An O atom (bonded to 1 In, 1 Ga and 1 Zn; to 1 In, 1 Ga and 2 Zn without the defect; 2.49 Å from the defect) at an O vacancy (charge +2; the missing O was bonded to 2 In and 1 Ga; nearest metals In at 2.4 Å, In at 2.5 Å, Ga at 2.9 Å, Ga at 3.0 Å and Zn at 3.1 Å) in amorphous InGaZnO4 with a low mass density of 5.53 g cm⁻³ was studied in LAK on r2SCAN geometries (remark: such values missed their lab check; a learned potential made the glass), where its oxygen-17 quadrupolar coupling C_Q equals 4.11 MHz.